DFT results

H2* → 2 H* on EtCp-precovered Mo(110) (2.3 EtCp/nm²), lateral cell area: 1.75 nm² | rev-vdW-DF2 (remark: the saddle has no imaginary mode on a rigid slab; the saddle is mainly another motion than the bond's breaking) | H-H distance in the transition state (breaking bond) 0.89 Å | net Bader charge on the adsorbate in the transition state -0.18 e | zero-point correction to the forward barrier -0.01 eV
elementary step H2* + Cl* ⟶ HCl* + H* on Cl-precovered Rh(211) at 5.6 Cl per nm², lateral cell area: 1.07 nm² | rev-vdW-DF2 | H-H distance in the transition state (breaking bond) 1.77 Å | H-Cl distance in the transition state (forming bond) 1.33 Å | magnitude of the transition state's imaginary frequency (rigid slab) 47 cm-1 | net Bader charge on the adsorbate in the transition state -0.05 e | zero-point correction to the forward barrier -0.04 eV